Simulation summary

r²SCAN gives VRuCoPd (Pmmm, no. 47) an average DOS within approximately ±0.2 eV of the Fermi level of 0.747 states/eV per atom, a mean Fermi speed of 3.535 10⁵ m/s, an isotropic shear modulus μ (Hill approximation) of 146.0 GPa, a polycrystalline Young's modulus (Hill) of 369.3 GPa, a Poisson's ratio νH in the Hill approximation of 0.265 and a longitudinal sound velocity vl (polycrystalline) of 6.639 km s⁻¹.
SCAN predicts that Ga₂SSe₂ (Immm, no. 71) has an average DOS within approximately ±0.2 eV of the Fermi level of 0.280 states/eV per atom.
MVS predicts that TiV3In2C2 (P3m1) has an average DOS within approximately ±0.2 eV of the Fermi level of 0.581 states/eV per atom.
r²SCAN gives Sr₂MgGa₂As₄ (C2/m, no. 12) ([100], [010] shear strain component = +3%) an average DOS within approximately ±0.2 eV of the Fermi level of 0.078 states/eV per atom, an energy relative to the unstrained structure of 1.548 meV atom⁻¹ and a shear stress component of 0.692 GPa.